Simulation summary

Crystal; Symmetry; System; Method; Remark; Result
Sc10Ga3As3; P-62m; Si substituting for Ga, 1 in 6; DFT-PBEsol; -; ΔE_sub -0.7 eV
(10-10)-oriented trigonal Rh2NiZn3 surface; P-3m1, no. 164; 10.8 Å thick layer; r2SCAN+rVV10; -; calculated electronic band gap 0.0 eV
ZrMoSeTe3; P3m1; neutral Mo-on-Zr antisite, 24-atom cell, from the pure elements; DFT (LDA); doubtful: it includes the strain energy of another functional's geometry; E_form 2.4 eV
Rh15Ir2Pt19; P-1; far pair; DFT-HSE06; -; electronic density of states near the Fermi level (within about 0.4 eV) 1.111 states/eV per atom
(11-20)-oriented hexagonal NaBeP surface; P-6m2, no. 187; 9.1 Å thick layer; DFT-PBEsol; -; surface energy γ 1.0 J/m2
tetragonal Ga2Al3N4P; I-4m2, no. 119; substitutional As on the N site (AsN) (next to 4 Al), 1 out of 20; DFT-r2SCAN; -; "a 3.322 Å; cell parameter along the c axis 22.88 Å; mean distance between the dopant and its 4 nearest neighbours 2.287 Å; relative change in volume per atom 3.397 %"
cubic TaRuCoAl; F-43m, no. 216; -; optB88-vdW; -; "electronic density of states near the Fermi level (within about 0.4 eV) 0.597 states/eV per atom; spin polarization around the Fermi energy 40.12 %; largest on-site spin moment 0.808 Bohr magnetons"
B20 PdGa; -; substitutional Sn on the Ga site (SnGa), 1 out of 16; HISS; -; electronic density of states near the Fermi level (within about 0.4 eV) 0.195 states/eV per atom